Simulation summary

bare Cu(111) versus methylated amorphous SiO2 (a model of SiOCH), with 2.8 Si-CH3 and 1.4 OH per nm², initial uptake of bis(hexafluoroacetylacetonato)copper with no inhibitor, precursor at 10 Pa by transition-state theory on optB88-vdW//r²SCAN+rVV10 (no better than guessing on published processes) (remark: r2SCAN+rVV10 missed its lab check on sticking probabilities; first steps on ideal surfaces, not a film's selectivity; one patch of a glass that a learned potential made; the limits are for a further step that takes 1 s or no time; the slab may have a lower form; this approach missed its lab check on selectivity; uptake on Cu(111) may be too high) => lower limit of log10 of the uptake-rate ratio Cu(111)/SiOCH at 150 °C 0.0, lower limit of log10 of the uptake-rate ratio Cu(111)/SiOCH at 350 °C 3.3, upper end of the range of log10(rate on Cu(111) / rate on SiOCH) for uptake at 150 °C 4.5, upper end of the range of log10(rate on Cu(111) / rate on SiOCH) for uptake at 350 °C 5.0